Formula; Method; Remark; Result
film of anti-ThCr2Si2-type La2BiO2(101) on monoclinic Nb2O5(001); r2SCAN+rVV10; this method failed a lab check: work of separation; work of separation 1.22 J/m²
interface between W(110) and CoO-ended PtCoO2(01−11); r2SCAN+rVV10; -; spacing 1.37 Å
α-Ta(111)/tetragonal BaMoO4(001) stack; r2SCAN+rVV10 with HSE06 band edges; this method failed a lab check: a barrier's change between two metals on one substrate; "electron barrier 0.74 eV; hole barrier 4.78 eV"
hexagonal Ru(0001)/wolframite-type NiWO4(120) stack; r2SCAN+rVV10 with HSE06 band edges; this method failed a lab check: a barrier's change between two metals on one substrate; "electron barrier 0.95 eV; hole barrier 2.94 eV"